At the harmonic transition-state theory on RPBE//rev-vdW-DF2 level, the dissociation of an adsorbed C6 chain into CCCCC* and C* on the Si-terminated CoSi2(111) surface (chain-C6: a chain of bare carbon atoms) (remark: the surface itself rearranges) shows a log10 of the rate constant of the forward reaction in s⁻¹ at 200 °C of 0.0, a log10 of the rate constant of the forward reaction in s⁻¹ at 300 °C of 2.3 and a log10 of the rate constant of the forward reaction in s⁻¹ at 400 °C of 4.0.

At the harmonic transition-state theory on optB88-vdW//rev-vdW-DF2 level, H2O(a) + F(a) → HF(a) + OH(a) on tetragonal WSi2(112) (Si-terminated) (remark: the same calculation in rev-vdW-DF2 missed its lab check on barriers; the surface itself rearranges) shows a base-10 logarithm of the per-site forward rate constant in s⁻¹ at 200 °C and unit coverages of 6.2, a base-10 logarithm of the per-site forward rate constant in s⁻¹ at 300 °C and unit coverages of 7.1, a base-10 logarithm of the per-site forward rate constant in s⁻¹ at 400 °C and unit coverages of 7.7 and a 300 °C reverse rate constant per site at unit coverages, log10(k/s⁻¹) of 10.6.

According to harmonic transition-state theory on r2SCAN+rVV10//rev-vdW-DF2, CH3N(CH3)CH2CHN(CH2)CH3(a) → CH3N(CH3)CH2CN(CH2)CH3(a) + H(a) on the Si-terminated (111) face of NiSi2 (remark: the same calculation in rev-vdW-DF2 missed its lab check on barriers) has a log10 of the rate constant of the forward reaction in s⁻¹ at 200 °C of 3.5, a log10 of the rate constant of the forward reaction in s⁻¹ at 300 °C of 5.0, a log10 of the rate constant of the forward reaction in s⁻¹ at 400 °C of 6.1 and a 300 °C reverse rate constant per site at unit coverages, log10(k/s⁻¹) of 1.6.

According to harmonic transition-state theory on r2SCAN+rVV10//rev-vdW-DF2, loss of a C atom from CCF* to the Ir(111) surface, leaving CF* + C* (remark: the same calculation in rev-vdW-DF2 missed its lab check on barriers; the saddle has no imaginary mode on a rigid slab; DFT didn't follow the whole path) has a log10 of the rate constant of the forward reaction in s⁻¹ at 200 °C of 8.1, a log10 of the rate constant of the forward reaction in s⁻¹ at 300 °C of 8.9, a log10 of the rate constant of the forward reaction in s⁻¹ at 400 °C of 9.5 and a 300 °C reverse rate constant per site at unit coverages, log10(k/s⁻¹) of -1.2.

According to harmonic transition-state theory on RPBE//rev-vdW-DF2, the reaction Hf(N(CH3)2)* + H* → Hf* + HN(CH3)2* on Si-terminated HfSi(210) (axes b < c < a) (remark: a lower minimum lies just before the saddle; only an estimate, as no saddle converged) has a base-10 logarithm of the per-site forward rate constant in s⁻¹ at 200 °C and unit coverages of -0.4, a base-10 logarithm of the per-site forward rate constant in s⁻¹ at 300 °C and unit coverages of 2.0 and a base-10 logarithm of the per-site forward rate constant in s⁻¹ at 400 °C and unit coverages of 3.6.

According to harmonic transition-state theory on rev-vdW-DF2, the reaction Hf(NH)I2* → HfI2* + NH* on Hf/N-terminated HfN(100) (remark: this method missed its lab check on barriers; the program warned about an electronic state) has a log10 of the rate constant of the forward reaction in s⁻¹ at 200 °C of -10.0, a log10 of the rate constant of the forward reaction in s⁻¹ at 300 °C of -5.9, a log10 of the rate constant of the forward reaction in s⁻¹ at 400 °C of -3.0 and a 300 °C reverse rate constant per site at unit coverages, log10(k/s⁻¹) of 8.1.

At the harmonic transition-state theory on rev-vdW-DF2 level, CH3F* → CH3* + F* on Mo(110) (remark: this method missed its lab check on barriers) shows a log10 of the rate constant of the forward reaction in s⁻¹ at 200 °C of 6.6, a log10 of the rate constant of the forward reaction in s⁻¹ at 300 °C of 7.8, a log10 of the rate constant of the forward reaction in s⁻¹ at 400 °C of 8.6, a 300 °C reverse rate constant per site at unit coverages, log10(k/s⁻¹) of -11.7 and a log₁₀ of the surface reaction probability per collision from the gas phase at 300 °C of -4.3.

According to harmonic transition-state theory on optB88-vdW//rev-vdW-DF2, the reaction cyclo[CH(SiCl3)CHCHCHCH]* → cyclo[CH(SiCl2)CHCHCHCH]* + Cl* on Si-terminated TiSi(210) (axes b < c < a) (remark: the same calculation in rev-vdW-DF2 missed its lab check on barriers) has a log10 of the rate constant of the forward reaction in s⁻¹ at 200 °C of 4.2, a log10 of the rate constant of the forward reaction in s⁻¹ at 300 °C of 5.4, a log10 of the rate constant of the forward reaction in s⁻¹ at 400 °C of 6.3, a 300 °C reverse rate constant per site at unit coverages, log10(k/s⁻¹) of -8.8 and a log₁₀ of the surface reaction probability per collision from the gas phase at 300 °C of -2.6.